bare Ru(0001) slab, Hf atom (bonded to O and 7 C, and to 3 Ru of the surface) of intact adsorbed Hf(MeCp)2Me(OMe), adsorbed at an areal density of 0.63/nm² by RPBE ΔSCF on r²SCAN+rVV10 geometries (remark: its lab check passed, but had no case like this; partly dissociated, with a bond stretched by over 18%; its calibration, in a metal, may not carry over; at best metastable, as a reacted form is lower; less sure for a transition metal in a compound) -> binding energy of the Hf 4f7/2 photoemission line (zero at the Fermi level, calibrated using one measured line) 15.39 eV
fluorinated monoclinic HfO2(-111), with 18.3 F per nm², Hf atom (bonded to 4 N, and to F of the surface) of intact adsorbed Hf(NEtMe)4, coverage 0.76 per nm² by r²SCAN ΔSCF on r²SCAN+rVV10 geometries (remark: its lab check passed, but had no case like this; the surface is metastable, as it has a lower form; its calibration, in a metal, may not carry over; a bond of the surface opens; less sure for a transition metal in a compound) -> Hf 4f7/2 BE (vs. E_vac of the adsorbate-free surface, one-point calibration to experiment) 21.61 eV
bare (010)-oriented β-Ga₂O₃ surface, Hf atom (bonded to 3 N and C, and to 2 O of the surface) of intact adsorbed HfCp(NMe2)3, adsorbed at an areal density of 0.73/nm² by r²SCAN ΔSCF on r²SCAN+rVV10 geometries (remark: its lab check passed, but had no case like this; the surface is metastable, as it has a lower form; partly dissociated, with a bond stretched by over 18%; its calibration, in a metal, may not carry over; a bond of the surface opens; less sure for a transition metal in a compound) -> Hf 4f7/2 BE (vs. E_vac of the adsorbate-free surface, one-point calibration to experiment) 22.49 eV
(2×1)-reconstructed Ge(100) surface with one Ge–OH and one Ge–H per dimer, all Ge–OH on the same side of the row, Hf atom (in Cl3Hf; bonded to 3 Cl, and to 2 O of the surface) of reacted HfCl4 (split into Cl3HHfO (with OH from the slab, on O) and Cl (on Ge)), adsorbed at an areal density of 0.78/nm² by HSE06 ΔSCF on r²SCAN+rVV10 geometries (remark: its lab check passed, but had no case like this; its calibration, in a metal, may not carry over; other products may be lower; less sure, as electrons probably drifted into a level that the hole pulls down; less sure for a transition metal in a compound) -> Hf 4f7/2 BE (vs. E_vac of the adsorbate-free surface, one-point calibration to experiment) 21.77 eV